Q: What does RPBE on rescaled PBEsol geometries give for the Ru solute atom at the (111) surface of Cu (copper) (Fm3̄m) (Ru adsorbed on the terrace, one atom every 7.6 Å along the step direction, unreconstructed stepped (332) surface with 11.7 Å wide terraces separated by close-packed, {111}-microfaceted B steps) (remark: relaxed with another moment than this method's)?
A: The local magnetic moment on Ru is 2.1 μ_B.

Task: estimate the r2SCAN result for diffusion of interstitial ruthenium in Zr (zirconium) (P6₃/mmc).
Answer: local magnetic moment on Ru in the most stable configuration 0.0 μ_B, defect relaxation volume in the ground state 17.1 Å³ and shortest Ru–Zr interatomic distance in the most stable configuration 2.37 Å

Task: estimate the r2SCAN result for ruthenium replacing gold at the intrinsic stacking fault on the (111) plane in Au (gold) (Fm3̄m).
Answer: μ(Ru) at the nearest site to the fault plane 1.85 μ_B and magnetic moment of Ru far from the fault 1.83 μ_B

Q: What does r2SCAN give for substitutional Ru on the Al sublattice at an anti-phase boundary on (112) in RuAl (ruthenium aluminide) (Pm3̄m) (shift vector 1/2[111̄], laterally offset from the ideal fault structure)?
A: The magnetic moment of Ru far from the fault is 1.42 μ_B.

Q: What does r2SCAN give for Ru migration by the vacancy mechanism in V2AlC (P63/mmc) (on Al's site, paired with a vacancy of Al)?
A: The μ(Ru) at the transition state is 0.0 μ_B, the relaxation volume at the saddle point is -1.3 Å³, the nearest ruthenium-vanadium distance at the transition state is 2.38 Å and the nearest ruthenium-aluminum distance at the transition state is 2.48 Å.

Q: What does PBEsol give for the Ru solute atom at the (110) surface of Mo (molybdenum) (Im3̄m) (surface: vicinal (5 4 1̄), unreconstructed, step direction: [11̄1], terrace width: 11.5 Å, line density: 1 Ru per 8.1 Å of step, site: step edge, substituting Mo)?
A: The local magnetic moment on Ru is 0.0 μ_B.

Q: What does r2SCAN give for diffusion of interstitial ruthenium in MoSi₂ (molybdenum disilicide) (I4/mmm)?
A: The μ(Ru) at the transition state is 0.34 μ_B, the relaxation volume at the saddle point is 25.7 Å³, the nearest ruthenium-silicon distance at the transition state is 2.16 Å and the nearest ruthenium-molybdenum distance at the transition state is 2.43 Å.

Task: estimate the r2SCAN result for Ru on Cu's site in amorphous Cu50Zr50 (mean over sites) (remark: a learned potential made the glass).
Answer: magnetic moment of Ru 0.0 μ_B and NN distance around Ru 2.55 Å

Q: What does r2SCAN give for diffusion of interstitial ruthenium in Ti₂AlC (P6₃/mmc)?
A: The μ(Ru) at the transition state is 0.11 μ_B, the relaxation volume at the saddle point is 9.2 Å³, the nearest ruthenium-aluminum distance at the transition state is 2.33 Å and the nearest ruthenium-titanium distance at the transition state is 2.48 Å.